Computed values

According to DFT (LDA), ordered Sn0.5Si0.5HfO4 (C2/m) has a mean electron effective mass of 0.40 m_e.

According to rVV10, Hf2SSe5Zr (Cm) (-1% biaxial strain in the (001) plane) has a volume of 25.1 Å³/atom.

At the EV93 level, BeCd2SeTe2 (P3m1) (remark: doubtful) shows a mean electronic relative permittivity of 7.053 and a long-wavelength refractive index (mean over directions) of 2.656.

According to DFT-PBEsol, Mg3Sc4Ir (P4/mmm) has a volume of 21.1 Å³/atom.

At the DFT-HSE06 level, MnO3Pb2 (Immm) (remark: not the ground state) shows a density of states within about 0.2 eV of the Fermi level of 0.124 states/eV per atom, a spin polarisation near the Fermi level of 12.57 % and a largest spin moment on one atom of 3.460 μB.

At the DFT-r2SCAN level, ScTiAg4 (P4/mmm) shows a density of states within about 0.4 eV of the Fermi level of 0.413 states/eV per atom, a spin polarisation near the Fermi level of 13.58 % and a largest spin moment on one atom of 0.772 μB.

At the rMS-RPBEl level, ordered InAs0.5Sb0.5 (P4/nmm) shows a formation energy of 0.01 eV/atom.

According to optB88-vdW, Ge3Hf2Mn3Sc (Amm2) (remark: doubtful: it includes the strain energy of another functional's geometry) has an energy of mixing from ScMnGe and HfMnGe in the P-62m structure of -7.286 meV/atom.

According to r2SCAN+D4, tetragonal AISe (-4.5% uniaxial strain along [110], other dimensions held) has an energy relative to the unstrained cell of 13.67 meV/atom and a uniaxial stress, positive in tension of -3.525 GPa.

At the B1WC level, BiSSbSeTe (Cm) (+2% biaxial strain in the (100) plane, other dimensions held) shows a theoretical smallest direct gap of 0.774 eV.

At the DFT-PBEsol level, AuPt3Zn4 (P4/mmm) shows a density of states within about 0.2 eV of the Fermi level of 0.249 states/eV per atom.

According to DFT (LDA), CsCaBN2 (I-4m2) has a theoretical smallest direct gap of 0.446 eV.

At the AM05 level, Ag2In (Cmcm) shows a density of states within about 0.4 eV of the Fermi level of 0.291 states/eV per atom.

At the MACE-MPA-0+D3(BJ) (machine-learned potential) level, LiNaO (F-43m) shows a volume of 11.1 Å³/atom.

According to DFT-HSE06, GaNi2 (I4/mcm) (at 8 GPa) (remark: without LO-TO splitting) has a highest zone-center phonon frequency of 371 cm-1.

According to DFT-PBEsol, TaVW2 (P2/m) has a density of states within about 0.2 eV of the Fermi level of 0.836 states/eV per atom, a mean Fermi velocity of 4.803 10⁵ m/s, a shear modulus (Hill average) of 83.52 GPa, a Young's modulus (Hill average) of 226.3 GPa, a Drude plasma energy (mean over directions) of 7.157 eV and a resistivity times mean free path, ρλ (mean over directions) of 6.482 10⁻¹⁶ Ω m².